When the Cl(Te) defect (site 1 of 5) in Hg₇CdS₃Te₅ (P1) (1 in 10) is calculated with r2SCAN meta-GGA, the lattice parameter a is 4.489 Å, the unit-cell parameter b is 7.752 Å, the lattice parameter c is 15.47 Å, the ⟨d⟩ from the doped site to its 4 NNs is 2.982 Å and the per-atom volume change ΔV/V_0 is 0.362 %. When the Sn(S) defect in 2H-TaS₂ (P6₃/mmc) (25% Sn) is calculated with r2SCAN+D3(BJ), the lattice parameter a is 3.266 Å and the ⟨d⟩ from the doped site to its 3 NNs is 2.979 Å.